Calculated properties

1. CeTh2O6 (Immm, no. 71): DFT-r2SCAN net magnetic moment μ 0.00 μB per atom
2. CrB-type ScGa: DFT-PBEsol net magnetic moment μ 0.00 μB per atom